Q: What does ωB97M-V/SMD//B3LYP-D4 give for the TS1 structure for attack of H₂SO₄ on Ga(OH)₂(H₂O)-OGa(OH)₂(H₂O) (a molecular model of Ga₂O₃) leading to Ga–O cleavage in water (3 further explicit waters, etchant at 1 mol/L, its parts already together, a path on which the metal first binds the new group; at this point: Ga-O forms)?
A: The Ga–O(leaving group) Wiberg bond index is 0.48, the intrinsic atomic orbital (IAO) charge on the Ga center is 1.37 e, the IAO charge on the leaving O is -0.81 e and the Wiberg bond index (WBI) for the incipient Ga–O bond is 0.16.